DFT results

crystal	system	functional	remark	result
silanol-terminated SiO₂ (α-cristobalite, (101) face) with 4.9 single ≡Si–OH sites per nm²	O atom (in C2H7O2Si; bonded to H and O; accepting an H bond from O, donating an H bond to O) of the adsorbed product of the step O-SiMe2(NMe2)* + H2O2 → O-SiMe2(OOH)* + HNMe2 (earlier: SiMe2(NMe2)2 binds at O-H and loses NMe2 as HNMe2), coverage 0.61 per nm²	PBEsol ΔSCF on r2SCAN+rVV10 geometries	its lab check passed, but had no case like this; the product may have lower forms; less sure, as electrons probably drifted into a level that the hole pulls down	EB(O 1s) (adsorbate-free surface E_vac = 0, calibrated to one experimental line) 539.26 eV; O 1s CLS relative to the substrate component 1.32 eV
Sn_Ga accompanied by added H near the interface of an a-SiO₂ layer on a-InGaZnO₄ (model #2)	2.5 Å into the amorphous InGaZnO4 from interface 1	HSE06	one site in one model; includes a wider rearrangement of the stack; not checked against measurements	Eb (positive if bound) vs. interstitial H 5.0 Å into amorphous InGaZnO₄, EF at the valence band maximum of amorphous InGaZnO₄ -0.26 eV; EB, positive when bound, relative to interstitial H 5.0 Å deep in amorphous InGaZnO₄, EF at the centre of the amorphous InGaZnO₄ gap -0.26 eV; hydrogen binding energy with respect to interstitial H 5.0 Å into amorphous InGaZnO₄ (positive = bound), Fermi level at the conduction-band minimum of amorphous InGaZnO₄ -0.26 eV